Computed values

Formula; Case; Functional; Remark; ¹⁷O NMR quadrupolar coupling parameter C_Q [MHz]; Quadrupolar asymmetry
low-density non-crystalline InGaZnO4 (mass density 4.75 g/cm³); O atom (bonded to 1 In, 1 Ga and 1 Zn at 1.86 to 2.20 Å), quenched structure 8, no defects; r2SCAN; "such values missed their lab check; a learned potential made the glass"; 4.49; 0.39